Calculated properties

We ran r2SCAN+rVV10 on C<sub>11</sub>H<sub>14</sub>ClNO<sub>3</sub>S (P-1) and found that its field gradient Vzz (N) is -8.63 ×10²¹ V/m², its field gradient's asymmetry (N) is 0.42, its quadrupole coupling size (N) is 4.27 MHz, its highest NQR line (N) is 3.65 MHz, its field gradient Vzz (S) is 5.38 ×10²¹ V/m² and its field gradient's asymmetry (S) is 0.12.
We ran r2SCAN on HfLa<sub>2</sub>O<sub>5</sub> (C2/c) and found that its field gradient Vzz (La) is 20.7 ×10²¹ V/m², its field gradient's asymmetry (La) is 0.39, its quadrupole coupling size (La) is 103 MHz, its highest NQR line (La) is 21.7 MHz, its field gradient Vzz (Hf) is 27.5 ×10²¹ V/m² and its field gradient's asymmetry (Hf) is 0.54.